DFT results

hexagonal LuYO3 (P63/mmc) by HSE06 -> theoretical least direct gap 4.81 eV
trigonal Ca2YAgAsBr5 (P3m1) by r2SCAN+rVV10 -> energy of formation -1.84 eV per atom
FeSb2 (Pnnm) by r²SCAN -> density 7.84 g/cm³, energy above competing phases 74 meV/atom, cohesive energy 3.18 eV/atom, states at Fermi level 0.29 per eV per atom [experiment: density 8.27 g/cm³ (marcasite, from X-ray cell)]
MgMo3C3 (Pm-3m) by r²SCAN -> bulk modulus 274 GPa
Lu17Al15O48 (P-1) by HSEsol -> net moment 0.00 μB per atom
tetragonal TiCr2 (101) (I4/mmm) by r²SCAN -> surface energy 2.14 J/m²
triclinic Zr3Ti6SbO20 (P1) by r²SCAN -> bulk modulus 170 GPa
NiAs-type IrSn (P63/mmc) by r²SCAN -> shear modulus 63 GPa, Young's modulus 169 GPa